Calculated properties

We ran r2SCAN on monoclinic Ca<sub>2</sub>C<sub>2</sub>NCl (P2<sub>1</sub>/m) and found that its theoretical band gap is 3.08 eV.